MnScO₃ in Cc | r2SCAN | energy of formation: -2.9 eV/atom